When aluminum at a Σ5 (001) twist grain boundary in face-centered cubic iridium (substitutional (Ir replaced), solute loading 2.71 atoms per nm²) is calculated with LAK + Landauer transport (remark: the same calculation in r2SCAN missed its lab check on pure metals' clean boundaries; may not be converged), the solute-induced increase in specific grain boundary resistance is 0.15 fΩ m², the AR is 0.774 fΩ m², the mean reflection coefficient for electrons is 60.6 % and the G/A (Landauer) is 0.7839 ×10¹⁵ S/m².

When the reaction O-H* + O-AlCl2* → (O)2AlCl* + HCl (later ligand exchange; following O-H* + AlCl3 → O-AlCl2* + HCl; the grafted Al is bonded to one O and one OH of the surface) on a-InGaZnO$_4$ surface, OH coverage 6.9 nm⁻² (1.16 nm² surface cell) is calculated with RPBE//r²SCAN+rVV10 (remark: r2SCAN+rVV10 missed its lab check on barriers; may be largely strain; one patch of a glass that a learned potential made; the products lie above the transition state; the saddle covers only part of the step), the activation energy is 1.25 eV.

We ran RPBE ΔSCF on r²SCAN+rVV10 geometries on a surface Si atom (bonded to 3 Co and 2 Si, and to Al of the adsorbate; level with the adsorbate-free surface's top heavy atom; one of 3 alike) beside reacted AlMe3 (split into CH3Al (on Co and Si) and 2 × CH3 (on Si)) on clean Si-Co-Si trilayer-terminated CoSi$_2$(111) (surface coverage 0.91 nm⁻²) (remark: its lab check passed, but had no case like this; other products may be lower) and found that its Si 2p3/2 BE (vs. E$_F$, one-point calibration to experiment) is 98.83 eV and its binding energy offset of the silicon 2p3/2 photoemission peak from the substrate's own peak is -0.67 eV.

We ran PBEsol on r²SCAN geometries on Sn migration by the vacancy mechanism in RuAl (space group Pm-3m) (on Al's site, paired with a vacancy of Al) (remark: not checked against measurements; a structure wasn't relaxed in its final electronic state; the vacancy wasn't relaxed in its final electronic state) and found that its impurity–vacancy binding energy (positive if attractive) is 0.34 eV.

When the gas-phase dissociation Si(SiMe3)Cl3 → SiCl3 + SiMe3 is calculated with B2GP-PLYP-D3(BJ)//ωB97X-D3(BJ) (remark: not checked against measurements), the D_0 is 3.57 eV.

When a surface Si vacancy on Si-terminated Pt$_2$Si(001) (I4/mmm phase) (most stable bulk-truncated termination) is calculated with RPBE (remark: the same calculation in r2SCAN missed its lab check on pure metals' adatoms; this ideal face wouldn't be stable in equilibrium), the migration energy barrier is 1.27 eV.

When a Pca2_1 HfO$_2$ (001) slab in vacuum (6 cation layers) (biaxially strained by +1.5%, positive and negative faces capped with OH⁻ and H⁺ respectively, 1 of each per 27 Å² cell, polar axis [001]) is calculated with HSE06 on r²SCAN+rVV10 geometries (remark: not checked against measurements; sensitive to the arrangement of H; the k-mesh can miss a band edge), the IP of the P+ surface is 7.46 eV, the ionisation potential at the negatively polarised face is 7.10 eV, the EA (positive polar face) is 2.44 eV, the electron affinity (EA) on the face with negative polarisation charge is 2.08 eV and the calculated electronic band gap (counting any surface states) is 5.0 eV.

We ran HSE06 on r²SCAN+rVV10 geometries on the 180° domain wall on the (31$\bar{4}$0) plane in wurtzite GaN (IDB* model, kink interval 3½ cells, step mechanism: kink motion, biaxial strain (in the plane perpendicular to the polarization axis): +3%) (remark: not checked against measurements) and found that its domain wall energy density is 288.7 mJ/m² and its energy barrier for domain-wall motion by one step, per unit area is 124.1 mJ/m².